[DLPNO-CCSD(T)/CBS//B3LYP-D4 plus ωB97M-V/SMD solvation] breaking of the Si-N bond in a cluster model of SiBN, SiF3-NHBH2, on reaction with F⁻ in the aqueous phase, 3 extra explicit H2O, [etchant] = 1 M, associative pathway (remark: this method missed its lab check; ωB97M-V's Si-N barriers are far below those from measured etch rates): Gibbs free energy barrier at 25 °C (largest rise from the reactants or any preceding minimum) = 88.9 kJ/mol, common logarithm of the transition-state theory (TST) rate per bond per second in 1 molar etchant at 25 °C = -2.8
[PBE0-D3(BJ)/SMD//B3LYP-D4] aqueous oxidation of the Si-Si bond of Si(OH)3-SiH2BH3⁻ (a cluster model of boron-doped silicon) by H2O2, 3 extra explicit H2O, [etchant] = 1 M, multistep oxidation, not the lowest path found (remark: this method missed its lab check): Gibbs free energy barrier at 25 °C (largest rise from the reactants or any preceding minimum) = 108.9 kJ/mol
[PBE0-D3(BJ)/SMD//B3LYP-D4] aqueous cleavage of the Si-H bond of SiF3-H by HF with H3O⁺, extra explicit H2O: 3, etchant: 1 mol/L, preassociated, mechanism: associative, path: alternative to lowest found (remark: this method missed its lab check): Gibbs free energy barrier at 25 °C (largest rise from the reactants or any preceding minimum) = 74.9 kJ/mol
[ωB97M-V/SMD//B3LYP-D4] the aqueous oxidation of the Si-Si bond of SiH2F-SiH3 (a cluster model of silicon) by H2SO5, 3 further explicit waters, etchant at 1 mol/L, its parts already together, multistep oxidation (remark: this method missed its lab check): Gibbs free energy barrier at 25 °C (largest rise from the reactants or any preceding minimum) = 91.7 kJ/mol, decadic logarithm of the Eyring–Polanyi rate per bond in s⁻¹ at 25 °C with the pre-formed etchant complex at 1 mol dm⁻³ = -3.3
[ωB97M-V/C-PCM//B3LYP-D4] the aqueous cleavage of the Ge-Ge bond of GeH(GeH3)2-GeH3 (a cluster model of germanium) by acid hydrolysis with H3O⁺, 3 further explicit waters, etchant at 1 mol/L, an alternative to the lowest path found, direct path with no adduct (remark: this method missed its lab check; ωB97M-V's barriers for Ge and SiGe are far above those from measured etch rates): Gibbs free energy barrier at 25 °C (largest rise from the reactants or any preceding minimum) = 211.4 kJ/mol
[r²SCAN-D4/SMD//B3LYP-D4] the aqueous cleavage of the Sn-O bond of SnF3-OSi(OH)3 (a cluster model of a silicate of Sn) by H3PO4, 3 further explicit waters, etchant at 1 mol/L, a path on which the metal first binds the new group (remark: this method missed its lab check; the metal has fewer neighbors than in many solids, so may react far more easily than its film; the metal may hold too few waters; ωB97M-V's barriers on metals are below measured ones; forms with a further bridge, which can be much lower, were left out): Gibbs free energy barrier at 25 °C (largest rise from the reactants or any preceding minimum) = 58.4 kJ/mol, common logarithm of the transition-state theory (TST) rate per bond per second in 1 molar etchant at 25 °C = 2.6
[ωB97M-V/C-PCM//B3LYP-D4] breaking of the Si-Ge bond in a cluster model of SiGe, Si(SiH3)2(OH)-GeH3, on reaction with F⁻ in the aqueous phase, 3 extra explicit H2O, [etchant] = 1 M, associative pathway (remark: this method missed its lab check; a lower path may exist; ωB97M-V's barriers for Ge and SiGe are far above those from measured etch rates): Gibbs free energy barrier at 25 °C (largest rise from the reactants or any preceding minimum) = 37.7 kJ/mol, common logarithm of the transition-state theory (TST) rate per bond per second in 1 molar etchant at 25 °C = 6.2
[ωB97M-V/SMD//B3LYP-D4] Si-C bond cleavage of the SiF3-CH2NH2 cluster by the OH⁻ anion in aqueous solution (pristine or plasma-exposed low-k film model), 1 M etchant, 3 more waters treated explicitly, associative channel, distinct from the lowest-lying path found (remark: this method missed its lab check): Gibbs free energy barrier at 25 °C (largest rise from the reactants or any preceding minimum) = 130.0 kJ/mol
[LC-ωPBE-D3(BJ)/SMD//B3LYP-D4] the aqueous oxidation of the Si-H bond of SiH(NH2)2-H (a cluster model of hydrogen-rich nitride or polysilazane) by HO2⁻, 3 further explicit waters, etchant at 1 mol/L, multistep oxidation (remark: this method missed its lab check; probably overstates the barrier, as another protonated group would leave first): Gibbs free energy barrier at 25 °C (largest rise from the reactants or any preceding minimum) = 94.0 kJ/mol, common logarithm of the transition-state theory (TST) rate per bond per second in 1 molar etchant at 25 °C = -3.7
[ωB97M-V/C-PCM//B3LYP-D4] the aqueous cleavage of the Ge-Si bond of Ge(OH)3-SiH3 (a cluster model of SiGe) by water (helped by NH3), 3 further explicit waters, etchant at 1 mol/L, associative path (remark: this method missed its lab check; ωB97M-V's barriers for Ge and SiGe are far above those from measured etch rates): Gibbs free energy barrier at 25 °C (largest rise from the reactants or any preceding minimum) = 118.0 kJ/mol, common logarithm of the transition-state theory (TST) rate per bond per second in 1 molar etchant at 25 °C = -7.9
[ωB97M-V/C-PCM//B3LYP-D4] breaking of the Hf-O bond in a cluster model of HfO2, Hf(OH)3-OHf(OH)3, on reaction with F⁻ in the aqueous phase, with 2 extra explicit water molecules and 1 M etchant, route where the new group first attaches to the metal (remark: this method missed its lab check; the metal has fewer neighbors than in many solids, so may react far more easily than its film; the metal may hold too few waters; ωB97M-V's barriers on metals are below measured ones; forms with a further bridge, which can be much lower, were left out): Gibbs free energy barrier at 25 °C (largest rise from the reactants or any preceding minimum) = 64.3 kJ/mol, common logarithm of the transition-state theory (TST) rate per bond per second in 1 molar etchant at 25 °C = 1.5
[LC-ωPBE-D3(BJ)/SMD//B3LYP-D4] aqueous Ge(SiH3)3-OH + HCl reaction (Ge–O cleavage, SiGe cluster model), 1 mol dm⁻³ preassociated etchant, 3 further water molecules treated explicitly, direct adduct-free route, not the lowest-lying one located (remark: this method missed its lab check): Gibbs free energy barrier at 25 °C (largest rise from the reactants or any preceding minimum) = 22.4 kJ/mol
[LC-ωPBE-D3(BJ)/SMD//B3LYP-D4] breaking of the Si-Ge bond in a cluster model of SiGe, Si(OH)3-Ge(SiH3)3, on reaction with F⁻ in the aqueous phase, 3 extra explicit H2O, [etchant] = 1 M, associative pathway (remark: this method missed its lab check; ωB97M-V's barriers for Ge and SiGe are far above those from measured etch rates): Gibbs free energy barrier at 25 °C (largest rise from the reactants or any preceding minimum) = 45.7 kJ/mol, common logarithm of the transition-state theory (TST) rate per bond per second in 1 molar etchant at 25 °C = 4.8
[PBE0-D3(BJ)/SMD//B3LYP-D4] oxidation of the Si-H linkage of cluster SiH2(NH2)-H (H-rich nitride/polysilazane model) by H2O2 in H2O, 3 additional explicit water molecules, 1 M etchant, stepwise oxidation (remark: this method missed its lab check; probably overstates the barrier, as another protonated group would leave first): Gibbs free energy barrier at 25 °C (largest rise from the reactants or any preceding minimum) = 77.3 kJ/mol, common logarithm of the transition-state theory (TST) rate per bond per second in 1 molar etchant at 25 °C = -0.8
[PBE0-D3(BJ)/SMD//B3LYP-D4] HF-assisted hydrolysis of the Si–O bond in the SiO2 cluster model Si(OSiH3)3-OH in aqueous solution, 3 extra explicit H2O, [etchant] = 1 M, associative pathway (remark: this method missed its lab check): Gibbs free energy barrier at 25 °C (largest rise from the reactants or any preceding minimum) = 82.7 kJ/mol, common logarithm of the transition-state theory (TST) rate per bond per second in 1 molar etchant at 25 °C = -1.7
[r²SCAN-D4/SMD//B3LYP-D4] aqueous-phase H2O2 oxidation of the Ge-Ge bond in a Ge(GeH3)(SiH3)(OH)-GeH3 cluster representing SiGe, 3 extra explicit H2O, [etchant] = 1 M, multistep oxidation, not the lowest path found (remark: this method missed its lab check; ωB97M-V's barriers for Ge and SiGe are far above those from measured etch rates): Gibbs free energy barrier at 25 °C (largest rise from the reactants or any preceding minimum) = 104.0 kJ/mol